Calculated properties

PBEsol run on C2Mo3W in P2, V_Mo (q = 0) (site 1 of 3), calculated in a cell of 24 atoms finished: electronic density of states near the Fermi level (within about 0.4 eV) = 0.514 states/eV per atom
PBEsol run on AuCoSn6 in R-3, Fe_Co, 1 in every 4 substituted finished: spin polarisation near the Fermi level = -8.88 %, net spin magnetic moment per cell = 1.36 μB, max. atomic spin moment ms = 1.269 μB